Compound & System & Theory & Remark & Result \\
\hline
perovskite CaTiO3 with 1 Ti for Ca and 1 Ca vacancy in 8 formula units & lowest arrangement found, stress-free, space group Pmm2, pseudocubic axes a ≤ b ≤ c & DFT (PBEsol) & not checked against measurements & unit-cell dimension a 3.739 angstrom; unit-cell dimension b 3.765 angstrom; length of lattice vector c 3.865 angstrom; volume per formula unit 54.42 Å³; mean interoctahedral B–X–B bond angle 149.5 degrees \\
gadolinium-doped ZrO2 in the polar Pca2_1 phase, Gd on 6.25% of cation sites with compensating V_O on 1.56% of O sites & cell and ions relaxed to zero stress, single Zr30Gd2O63 SQS cell & HSE06 hybrid DFT & not checked against measurements & a-axis length 5.275 angstrom; cell length b 5.085 angstrom; unit-cell dimension along the c axis 5.123 angstrom \\
wurtzite GaN with Ca on 12.5% of the cation sites and Zr on 12.5% of the cation sites & stress-free, one quasi-random Ga36Ca6Zr6N48 cell & DFT-LDA & not checked against measurements & a-axis length 3.287 angstrom; unit-cell dimension along the c axis 5.202 angstrom \\
rock salt AlN with Zn on 4.17% of the cation sites and Ti on 4.17% of the cation sites & stress-free, one quasi-random Al44Zn2Ti2N48 cell & r2SCAN+rVV10 & not checked against measurements & a-axis length 4.058 angstrom \\
wurtzite Al0.75Sc0.25N with Y on 12.5% of the cation sites & stress-free, one quasi-random Al30Sc12Y6N48 cell & r2SCAN+rVV10 & not checked against measurements & a-axis length 3.322 angstrom; unit-cell dimension along the c axis 5.028 angstrom \\
polar orthorhombic (Pca21) Hf0.5Zr0.5O2 with Al on 6.25% of the cation sites and compensating vacancies on 1.56% of the O sites & (111) film at 0% biaxial strain, one quasi-random Hf15Zr15Al2O63 cell & DFT-LDA & not checked against measurements & a-axis length 5.178 angstrom; cell length b 4.983 angstrom; unit-cell dimension along the c axis 4.993 angstrom \\
wurtzite BeO with Zn on 8.33% of the cation sites & stress-free, one quasi-random Be44Zn4O48 cell & r2SCAN+rVV10 & not checked against measurements & a-axis length 2.735 angstrom; unit-cell dimension along the c axis 4.435 angstrom \\
rutile-structured TiO2 with 2 bismuth substituted for titanium and 1 missing oxygen atom per 16 formula units & lowest-energy configuration in the search, zero-stress geometry, symmetry Cm, a ≤ b along the parent rutile axes & r2SCAN+rVV10 & not checked against measurements; the rutile cell can't hold a distortion that may lower it & unit-cell dimension a 4.624 angstrom; unit-cell dimension b 4.624 angstrom; length of lattice vector c 3.032 angstrom; volume per formula unit 32.41 Å³; largest departure of a unit-cell angle from 90° 0.3 degrees \\